Computed values

Crystal	System	Functional	Remark	Length of the O–N bond [angstrom]	Vertical position with respect to the top non-H surface atom prior to adsorption [angstrom]
clean RuAl(110)	O atom (in C2CoNO3; bonded to N) of reacted Co(CO)3(NO) (split into C2CoNO3 (on Al and Ru) and CO (on Ru)), coverage 1.00 × 10¹⁴ cm⁻²	r²SCAN+rVV10	other products may be lower	1.19	3.1